Calculated properties

Q: What does PW6B95-D3(BJ)//ωB97X-D3(BJ) give for the product complex of the gas-phase protolysis Pt(MeCp)(CH3)3 + CH3OH → Pt(CH3O)(CH3)3 + MeCpH (singlet; MeCpH: 1-methylcyclopentadiene) (remark: not checked against measurements)?
A: The enthalpy at 298 K relative to the separated reactants is 73.9 kJ/mol.

Task: estimate the r2SCAN-D4//ωB97X-D3(BJ) result for the product complex of the gas-phase protolysis Cu(Me-amd) + CH3OH → Cu(CH3O) + HMe-amd (singlet; HMe-amd: N,N'-dimethylacetamidine, Me-amd: N,N'-dimethylacetamidinate) (remark: not checked against measurements).
Answer: enthalpy at 298 K relative to the separated reactants -166.4 kJ/mol

Task: estimate the PBE0-D3(BJ)//ωB97X-D3(BJ) result for the reactant complex (RC) for the ligand-exchange reaction CuCl + SiH2I2 → CuI + SiH2ClI in the gas phase (multiplicity: singlet) (remark: not checked against measurements).
Answer: enthalpy at 298 K relative to the separated reactants -106.3 kJ/mol

Q: What does ωB97M-V//ωB97X-D3(BJ) give for the product complex (PC) for the ligand exchange TiBr4(g) + Zn(C2H5)2(g) → Ti(C2H5)Br3(g) + Zn(C2H5)Br(g) (multiplicity: singlet) (remark: not checked against measurements)?
A: The enthalpy at 298 K relative to the separated reactants is -84.4 kJ/mol.

Q: What does PW6B95-D3(BJ)//ωB97X-D3(BJ) give for the post-reactive complex in the gas-phase abstraction reaction of RuCl4 with SiH3 to give RuCl3 and SiH3Cl (S = 1/2) (remark: not checked against measurements; a ground state's spin is unsure)?
A: The enthalpy at 298 K relative to the separated reactants is -280.0 kJ/mol.

Task: estimate the ωB97M-V//ωB97X-D3(BJ) result for the reactant complex of the gas-phase reaction Si(CH3)3(NHSi(CH3)3) + HOSiH2OSiH2OH → Si(CH3)3(OSiH2OSiH2OH) + Si(CH3)3(NH2) (singlet; second reactant: a molecular model of a pair of neighbouring silanols; surface modeled: silica) (remark: not checked against measurements).
Answer: enthalpy at 298 K relative to the separated reactants -45.4 kJ/mol

Q: What does PW6B95-D3(BJ)//ωB97X-D3(BJ) give for the reactant complex of the gas-phase abstraction Ru(cymene)(tmm) + CH3 → Ru(cyclo[C(C(CH3)2)CHCHC(CH3)CHCH])(tmm) + CH4 (doublet; cymene: p-cymene, tmm: trimethylenemethane) (remark: not checked against measurements)?
A: The enthalpy at 298 K relative to the separated reactants is -3.8 kJ/mol.

Q: What does r2SCAN-D4//ωB97X-D3(BJ) give for the MoCl5·(CH3)2NNH2 adduct preceding gas-phase protolysis to Mo(CH3N(CH3)NH)Cl4 and HCl (S = 1/2) (remark: not checked against measurements)?
A: The enthalpy at 298 K relative to the separated reactants is -105.6 kJ/mol.

Q: What does r2SCAN-D4//ωB97X-D3(BJ) give for the entrance-channel complex of the gas-phase Ta(CH3)3Cl2 + Si2H6 → Ta(SiH3)(CH3)3Cl + SiH3Cl silylation (multiplicity: singlet) (remark: not checked against measurements)?
A: The enthalpy at 298 K relative to the separated reactants is -5.4 kJ/mol.

Task: estimate the PBE0-D3(BJ)//ωB97X-D3(BJ) result for the reactant complex of the gas-phase ligand exchange Cu(Me-amd) + Si2H6 → CuH + CH3NC(CH3)N(CH3)SiH2SiH3 (singlet; Me-amd: N,N'-dimethylacetamidinate) (remark: not checked against measurements).
Answer: enthalpy at 298 K relative to the separated reactants -111.9 kJ/mol

Q: What does PBE0-D3(BJ)//ωB97X-D3(BJ) give for the reactant complex (RC) for the ligand-exchange reaction SiCl(CH3)3 + BH3 → SiH(CH3)3 + BH2Cl in the gas phase (multiplicity: singlet) (remark: not checked against measurements)?
A: The enthalpy at 298 K relative to the separated reactants is -32.5 kJ/mol.

Task: estimate the r2SCAN-D4//ωB97X-D3(BJ) result for an intermediate of the gas-phase ligand exchange Rh(CH2CHCH2)3 + BCl3 → Rh(CH2CHCH2)2Cl + BCl2CH2CHCH2 (singlet, with both the old and the new bonds) (remark: not checked against measurements).
Answer: enthalpy at 298 K relative to the separated reactants -87.0 kJ/mol

Task: estimate the r2SCAN-D4//ωB97X-D3(BJ) (ωB97X-V for some structures) result for the product complex of the gas-phase abstraction Ni(tmeda)Cl2 + SiH3 → Ni(tmeda)Cl + SiH3Cl (doublet; tmeda: tetramethylethylenediamine) (remark: not checked against measurements).
Answer: enthalpy at 298 K relative to the separated reactants -133.8 kJ/mol

Task: estimate the ωB97M-V//ωB97X-D3(BJ) result for the product complex of the gas-phase reaction Hf(CH3)2Cp2 + Si(O)(OSiH3)3 → Hf(CH2)(CH3)Cp2 + Si(OH)(OSiH3)3 (doublet; second reactant: a molecular model of a non-bridging oxygen, which is an Si-O radical; surface modeled: silica) (remark: not checked against measurements).
Answer: enthalpy at 298 K relative to the separated reactants -140.1 kJ/mol

Task: estimate the ωB97M-V//ωB97X-D3(BJ) result for the product complex of the gas-phase ligand exchange Pt(MeCp)(CH3)3 + AlCl3 → Pt(MeCp)(CH3)2Cl + Al(CH3)Cl2 (singlet) (remark: not checked against measurements).
Answer: enthalpy at 298 K relative to the separated reactants -64.3 kJ/mol

Task: estimate the PBE0-D3(BJ)//ωB97X-D3(BJ) result for the reactant-side complex (gas-phase addition, MoO2I2 + NH3 → Mo(NH2O)(OH)I2) (multiplicity: singlet) (remark: not checked against measurements).
Answer: enthalpy at 298 K relative to the separated reactants -60.9 kJ/mol